a Pca2_1 HfO₂ (101) slab in vacuum (12 cation layers) (c as the polar axis, unpassivated) was studied in r2SCAN+rVV10 (remark: not checked against measurements; it may have no barrier to the lower form; only metastable; the k-mesh can miss a band edge), where its E_ea relative to the bulk conduction-band edge (positively polarised face) equals -0.23 eV and its E_vac − E_CBM(bulk) at the negative polar face equals 3.88 eV. a Pca2_1 Hf₀.₅Zr₀.₅O₂ (100) slab in vacuum (6 cation layers) (alternating hafnium and zirconium planes, polar along c, strained -3% in both in-plane directions, both faces bare) was studied in one-shot HSE06 on r2SCAN+rVV10 orbitals and geometries (remark: not checked against measurements; the k-mesh can miss a band edge), where its E_ea relative to the bulk conduction-band edge (positively polarised face) equals 2.96 eV and its E_vac − E_CBM(bulk) at the negative polar face equals 3.14 eV. Within HSE06 on r2SCAN+rVV10 geometries, a vacuum-separated ZrO₂ (100) slab containing 6 cation planes and constructed from the nonpolar orthorhombic structure (space group Pbcn) (H₂O adsorbed on both surfaces at 2 per 29 Å² each, indexed to lattice parameters 5.0, 5.6 and 5.2 Å) (remark: not checked against measurements; the Pbcn crystal isn't quite a minimum; sensitive to the arrangement of H; the k-mesh can miss a band edge) is found to have an electron affinity E_vac − E_C (bulk E_C, avg. of both faces) of 0.70 eV.